Computed values

monoclinic In2AlBN4 (Pm); PBEsol; calculated direct gap Eg,dir 0.940 eV